Q: What does r²SCAN give for Ti6Ru5Cu4 (I4/mmm)?
A: The atomic volume is 13.8 Å³ per atom.

Task: estimate the r²SCAN+rVV10 result for In3SbTe2 (Immm).
Answer: atomic volume 28.8 Å³ per atom